{"compound": "W(110), with half a layer of O in threefold hollows (2×1) versus amorphous HfO2 with 6.7 OH per nm²", "system": "initial uptake of MoO2Cl2 with no inhibitor, precursor at 10 Pa", "method": "transition-state theory on rev-vdW-DF2//r²SCAN+rVV10 (no better than guessing on published processes)", "remark": "this method missed its lab check on sticking probabilities; first steps on ideal surfaces, not a film's selectivity; one patch of a glass that a learned potential made; this approach missed its lab check on selectivity", "log10 of the O/W-to-HfO₂ uptake rate ratio at 250 °C": 0.0, "log10 of the O/W-to-HfO₂ uptake rate ratio at 400 °C": -0.7}